crystal & space group & system & theory & work function [eV] \\
\hline
Al$_{2}$PtRhLa & P4/nmm & (100) surface plane, 8.7 Å film & DFT-PBEsol & 3.9 \\
AgZrSc$_{4}$ & P4/mmm & (101) surface plane, 9.3 Å film & HSEsol & 3.2 \\
Al$_{4}$Ni$_{2}$IrRu & R$\bar{3}$m & (11$\bar{2}$0) surface plane, 10.4 Å film & SOGGA & 4.9 \\
IrRu$_{3}$Hf$_{4}$ & - & film with its surfaces parallel to the (100) planes, about 11 Å thick ({110} on the underlying cubic axes), with Pt for the outermost Ru & DFT-HSE06 & 4.0 \\